## Sc5Bi4Te (space group I4/m), (001) surface
DFT (r2SCAN) results
remark: on (001), next to Bi and Sc
energy barrier for H₂ dissociation from the molecularly adsorbed state (r²SCAN): 1.56 eV
energy barrier for dissociating gaseous H₂ on the surface (r²SCAN): 1.368 eV
r2SCAN transition-state energy for H₂ dissociation: 1.37 eV

## La3Pt4Zn4 (space group Immm), (011) surface
DFT (r2SCAN) results
remark: on (011), next to La and Pt
energy barrier for H₂ dissociation from the molecularly adsorbed state (r²SCAN): 0.18 eV
energy barrier for dissociating gaseous H₂ on the surface (r²SCAN): 0.09 eV
DFT-r2SCAN energy of side-by-side H₂ dissociation products: -0.63 eV
r2SCAN transition-state energy for H₂ dissociation: 0.09 eV

## brownmillerite Ca₂MnAlO₅(010) surface
DFT (r2SCAN) results
remark: on (010), nearest to Al and O
energy barrier for H₂ dissociation from the molecularly adsorbed state (r²SCAN): 0.29 eV
energy barrier for dissociating gaseous H₂ on the surface (r²SCAN): 0.13 eV
r2SCAN transition-state energy for H₂ dissociation: 0.13 eV

## Ag2CdGeTeS3 (space group Cm), (010) surface
DFT (r2SCAN) results
remark: on (010), next to Cd and S
energy barrier for H₂ dissociation from the molecularly adsorbed state (r²SCAN): 0.82 eV
energy barrier for dissociating gaseous H₂ on the surface (r²SCAN): 0.747 eV
r2SCAN transition-state energy for H₂ dissociation: 0.75 eV

## La₂Rh₂Zn₁₅(101̄1) surface (space group R3̄m)
DFT (r2SCAN) results
remark: on (10−11), next to La and Zn
energy barrier for H₂ dissociation from the molecularly adsorbed state (r²SCAN): 0.50 eV
energy barrier for dissociating gaseous H₂ on the surface (r²SCAN): 0.39 eV
DFT-r2SCAN energy of side-by-side H₂ dissociation products: -0.47 eV
r2SCAN transition-state energy for H₂ dissociation: 0.39 eV

## YScO2 (space group R-3m), (01-12) surface
DFT (r2SCAN) results
remark: on (01−12), next to Sc
energy barrier for H₂ dissociation from the molecularly adsorbed state (r²SCAN): 0.01 eV
DFT-r2SCAN energy of side-by-side H₂ dissociation products: -1.78 eV
r2SCAN transition-state energy for H₂ dissociation: -0.09 eV

## CrB-type strontium monosilicide(010) surface
DFT (r2SCAN) results
remark: on (010), next to Si and Sr
energy barrier for H₂ dissociation from the molecularly adsorbed state (r²SCAN): 0.24 eV
energy barrier for dissociating gaseous H₂ on the surface (r²SCAN): 0.17 eV
DFT-r2SCAN energy of side-by-side H₂ dissociation products: -0.11 eV
r2SCAN transition-state energy for H₂ dissociation: 0.17 eV

## Ti₄BN₂(001) surface (space group P1̄)
DFT (r2SCAN) results
remark: on the Ti side of (001), next to Ti
energy barrier for H₂ dissociation from the molecularly adsorbed state (r²SCAN): 0.14 eV
r2SCAN transition-state energy for H₂ dissociation: -0.03 eV
DFT-r2SCAN energy of side-by-side H₂ dissociation products: -1.66 eV

## YMg₂Ga₄(110) surface (space group C2/c)
DFT (r2SCAN) results
remark: on (110), next to Ga and Y
energy barrier for H₂ dissociation from the molecularly adsorbed state (r²SCAN): 0.69 eV
energy barrier for dissociating gaseous H₂ on the surface (r²SCAN): 0.494 eV
r2SCAN transition-state energy for H₂ dissociation: 0.49 eV

## tricalcium uranate(011̄2) surface (space group R3̄)
DFT (r2SCAN) results
remark: on (01−12), next to Ca and O
energy barrier for H₂ dissociation from the molecularly adsorbed state (r²SCAN): 0.25 eV
energy barrier for dissociating gaseous H₂ on the surface (r²SCAN): 0.065 eV
DFT-r2SCAN energy of side-by-side H₂ dissociation products: -0.20 eV
r2SCAN transition-state energy for H₂ dissociation: 0.06 eV

## gadolinium aluminate perovskite(121) surface
DFT (r2SCAN) results
remark: on (121), next to Al and O
energy barrier for H₂ dissociation from the molecularly adsorbed state (r²SCAN): 0.58 eV
energy barrier for dissociating gaseous H₂ on the surface (r²SCAN): 0.481 eV
r2SCAN transition-state energy for H₂ dissociation: 0.48 eV

## Zr₂TaB₆(101̄3) surface (space group P6/mmm)
DFT (r2SCAN) results
remark: on (10−13), next to B and Ta
energy barrier for H₂ dissociation from the molecularly adsorbed state (r²SCAN): 0.35 eV
r2SCAN transition-state energy for H₂ dissociation: -0.04 eV
DFT-r2SCAN energy of side-by-side H₂ dissociation products: -0.32 eV